DFT results

| crystal | symmetry | case | method | remark | result |
|---|---|---|---|---|---|
| dissociation step *CHCCCHO → *CCCHO + *CH on the (110) facet of Mo | - | - | r2SCAN+rVV10//rev-vdW-DF2 | the same calculation in rev-vdW-DF2 missed its lab check | activation barrier from the adsorbed reactant 0.74 eV |
| hafnium oxide | Pca2_1 | C(O) center, charge -1, spin 1/2, on the O site with 4 Hf at a mean 2.18 Å, about C1 symmetry, nucleus: Hf with 6 O at 2.05 to 2.26 Å and 1 C at 2.13 Å, 2.13 Å from the atom with the most spin | HSE06 | the electron may be partly the host's own; the isotropic part lacks core polarization | isotropic ¹⁷⁷Hf hyperfine coupling a 6.74 MHz; axial ¹⁷⁷Hf hyperfine coupling b (A∥ = a + 2b) 2.71 MHz |